Simulation summary

Within HSE06 on r2SCAN geometries, an H atom (neighbours Zn at 1.84 Å (which has 3 O), In at 1.94 Å (5 O), Zn at 1.97 Å (3 O); nearest O at 2.73 and 2.74 Å) at an O vacancy holding two H (charge +2; as one H on metal and a hydroxyl; the missing O was bonded to 1 In and 3 Zn; nearest metals Zn at 1.9 Å, In at 1.9 Å, Zn at 2.0 Å, Zn at 3.1 Å and Zn at 3.2 Å) in amorphous InGaZnO4 of low density (4.75 g/cm³) (remark: such values missed their lab check, which had only other elements; a learned potential made the glass; the sign means little, as η is near 1) is found to have a ²H quadrupole coupling constant C_Q of 0.039 MHz and a quadrupolar asymmetry of 0.99.